When elemental ruthenium [Fm-3m] (+1% isotropic strain within the (111) plane) is calculated with MACE-MPA-0 (machine-learned potential), the energy relative to the unstrained structure is 6.497 meV/atom and the average in-plane normal stress (+ tensile, − compressive) is 7.234 GPa.
When Pb3SSe2 [P-3m1] (+0.75% biaxial strain in the (0001) plane) is calculated with DFT-PBEsol, the energy relative to the unstrained structure is 0.657 meV/atom and the average in-plane normal stress (+ tensile, − compressive) is 0.567 GPa.
When Ti4SnS10 [C2/m] ((001) in-plane biaxial strain of +3.6%, no out-of-plane cell relaxation) is calculated with rev-vdW-DF2, the energy relative to the unstrained structure is 14.58 meV/atom and the average in-plane normal stress (+ tensile, − compressive) is 3.207 GPa.
We ran DFT-PBEsol on Nb4Mo2Co7 [R3m] (+2.4% isotropic strain within the (0001) plane) (remark: doubtful) and found that its energy relative to the unstrained structure is 19.68 meV/atom.
When ordered ZnSe0.125Te0.875 [Pmm2] (sheared by +2.4% between the [100] and [001] axes) is calculated with Stillinger-Weber (force field), the energy relative to the unstrained structure is 1.306 meV/atom and the τ is 0.634 GPa.
When MgCd5ZnTe7 [R3m] (+1% uniaxial deformation along [11-20]) is calculated with PET-OMAD-S (machine-learned potential), the energy relative to the unstrained structure is 0.367 meV/atom and the tension-positive uniaxial stress is 0.365 GPa.
When BeO [P42/mnm] (-0.5% biaxial strain in the (001) plane) is calculated with DFT-PBEsol, the energy relative to the unstrained structure is 0.548 meV/atom and the average in-plane normal stress (+ tensile, − compressive) is -2.049 GPa.
When Y3PdNiCuSi3 [P-6] (+2.4% biaxial strain in the (0001) plane, other dimensions held) is calculated with CHGNet 0.3.0 (machine-learned potential), the energy relative to the unstrained structure is 9.121 meV/atom and the average in-plane normal stress (+ tensile, − compressive) is 3.179 GPa.
When VMnCo4Ga2 [R-3m] (+3% biaxial strain in the (0001) plane, other dimensions held) is calculated with PET-OMat-S (machine-learned potential), the energy relative to the unstrained structure is 25.45 meV/atom and the average in-plane normal stress (+ tensile, − compressive) is 10.61 GPa.
We ran r2SCAN+D3(BJ) on HfPt2S2Se4 [P3m1] (-0.8% isotropic strain within the (0001) plane) and found that its energy relative to the unstrained structure is 1.561 meV/atom and its average in-plane normal stress (+ tensile, − compressive) is -1.423 GPa.
When Hf5Bi4 [I4/m] ((001) in-plane biaxial strain of +1.6%, no out-of-plane cell relaxation) is calculated with MACE-MPA-0 (machine-learned potential), the energy relative to the unstrained structure is 5.145 meV/atom and the average in-plane normal stress (+ tensile, − compressive) is 1.884 GPa.
We ran PET-OMat-S (machine-learned potential) on Magnéli phase Ti9O17 (+2% isotropic strain within the (010) plane) and found that its energy relative to the unstrained structure is 8.367 meV/atom and its average in-plane normal stress (+ tensile, − compressive) is 5.929 GPa.
When YCr2Si2 [I4/mmm] (-2% isotropic strain within the (001) plane) is calculated with PET-OMat-S (machine-learned potential), the energy relative to the unstrained structure is 4.561 meV/atom and the average in-plane normal stress (+ tensile, − compressive) is -2.387 GPa.
We ran EAM (force field) on FeCo3Pt [P21/m] (-1.5% isotropic strain within the (001) plane) and found that its energy relative to the unstrained structure is 2.425 meV/atom and its average in-plane normal stress (+ tensile, − compressive) is -2.361 GPa.
When Rb2SBr4 [I4/mmm] (sheared by +3% between the [100] and [001] axes) is calculated with DFT-PBEsol, the energy relative to the unstrained structure is 0.653 meV/atom and the τ is 0.193 GPa.
We ran MACE-MPA-0 (machine-learned potential) on RbCrVCl6 [P-31c] (+0.5% isotropic strain within the (0001) plane) and found that its energy relative to the unstrained structure is 0.221 meV/atom and its average in-plane normal stress (+ tensile, − compressive) is 0.222 GPa.
When V10Ru [C2/m] (-1% isotropic strain within the (001) plane) is calculated with PET-OMat-S (machine-learned potential), the energy relative to the unstrained structure is 1.051 meV/atom and the average in-plane normal stress (+ tensile, − compressive) is -1.293 GPa.
When Sc2HfNiCu2Al3 [Amm2] (+3.6% isotropic strain within the (001) plane) is calculated with PET-OMat-S (machine-learned potential), the energy relative to the unstrained structure is 20.86 meV/atom and the average in-plane normal stress (+ tensile, − compressive) is 5.307 GPa.
We ran PET-MAD-S 1.6 (machine-learned potential) on Hf5Te4 [I4/m] (+1% isotropic strain within the (001) plane) and found that its energy relative to the unstrained structure is 2.151 meV/atom and its average in-plane normal stress (+ tensile, − compressive) is 1.383 GPa.
We ran r2SCAN+D3(BJ) on tetradymite-type Sb2SeTe2 ((11-20) in-plane biaxial strain of -3%, no out-of-plane cell relaxation) and found that its energy relative to the unstrained structure is 15.73 meV/atom and its average in-plane normal stress (+ tensile, − compressive) is -2.975 GPa.
We ran DFT (r2SCAN) on magnesium fluorozirconate [P4/mmm] (+1.6% isotropic strain within the (001) plane) and found that its energy relative to the unstrained structure is 6.451 meV/atom and its average in-plane normal stress (+ tensile, − compressive) is 3.724 GPa.
We ran DFT (r2SCAN) on Pb6STe5 [C2/m] (+1% isotropic strain within the (010) plane) and found that its energy relative to the unstrained structure is 1.680 meV/atom and its average in-plane normal stress (+ tensile, − compressive) is 0.810 GPa.
When NaCl-type stannous telluride (-2.4% [001] uniaxial strain, lateral dimensions fixed) is calculated with DFT (r2SCAN), the energy relative to the unstrained structure is 8.185 meV/atom and the tension-positive uniaxial stress is -3.421 GPa.
When fcc copper (+3% [001] uniaxial strain, lateral dimensions fixed) is calculated with PET-OMat-S (machine-learned potential), the energy relative to the unstrained structure is 5.578 meV/atom and the tension-positive uniaxial stress is 4.884 GPa.
We ran SevenNet-l3i5 (machine-learned potential) on Si2CN4 [Aea2] (+1% uniaxial deformation along [010]) and found that its energy relative to the unstrained structure is 1.506 meV/atom and its tension-positive uniaxial stress is 3.608 GPa.
When a nanosheet of tungsten(IV) sulfide (biaxial strain ε_∥ = -0.5%) is calculated with DFT (r2SCAN), the energy relative to the unstrained structure is 0.938 meV/atom and the mean in-plane stress (σ_xx + σ_yy)/2 (negative in compression) is -0.973 N/m.
We ran r2SCAN+D3(BJ) on monoclinic aluminum orthoniobate (+1.5% uniaxial deformation along [010]) and found that its energy relative to the unstrained structure is 2.320 meV/atom and its tension-positive uniaxial stress is 4.218 GPa.
We ran GFN1-xTB (tight binding) on GeSi2 [P-3m1] ((0001) in-plane biaxial strain of +2.4%, no out-of-plane cell relaxation) and found that its energy relative to the unstrained structure is 14.21 meV/atom and its average in-plane normal stress (+ tensile, − compressive) is 3.862 GPa.
When Fe7Ni [Pmmm] (-1% isotropic strain within the (100) plane) is calculated with EAM (force field), the energy relative to the unstrained structure is 1.172 meV/atom and the average in-plane normal stress (+ tensile, − compressive) is -1.637 GPa.
We ran MACE-MPA-0 (machine-learned potential) on NiMoF6 [R-3] (+2.4% uniaxial strain along [0001], other dimensions held) and found that its energy relative to the unstrained structure is 2.073 meV/atom and its tension-positive uniaxial stress is 1.957 GPa.
When indium monobismuthide [P-6m2] (-1% uniaxial deformation along [0001]) is calculated with PET-OMAD-S (machine-learned potential) (remark: doubtful: it relaxed to a cell whose proportions differ from the given one's by over 8%), the energy relative to the unstrained structure is 0.463 meV/atom and the tension-positive uniaxial stress is -0.505 GPa.
We ran SevenNet-l3i5 (machine-learned potential) on ordered Mo0.5W0.5O3 [P4mm] (-2.4% [110] uniaxial strain, lateral dimensions fixed) and found that its energy relative to the unstrained structure is 12.82 meV/atom and its tension-positive uniaxial stress is -12.05 GPa.